- NbW2O6 (P42/mnm): DFT (r2SCAN) electronic density of states near the Fermi level (within about 0.4 eV) 0.423 states/eV per atom